Rb3KNa4S4 (I4mm) by MACE-MPA-0 (machine-learned potential) => incompressibility 24 GPa
AlNbO4 (F-43m) by SevenNet-0 (machine-learned potential) => incompressibility 88 GPa
TiCuZn (P4mm) by DFT-PBEsol => incompressibility 128 GPa
Bi3O4I (P4/mmm) by SevenNet-0 (machine-learned potential) => incompressibility 49 GPa
CaAl2SiGeO8 (P3) by DFT-PBEsol => incompressibility 98 GPa
AgCd2AlSe4 (I-42m) by DFT-PBEsol => incompressibility 56 GPa
SrPbHgO2ICl (Cm) by MACE-MPA-0 (machine-learned potential) => incompressibility 22 GPa
Cd2Zn2S3Se (Pm) by DFT-PBEsol => incompressibility 65 GPa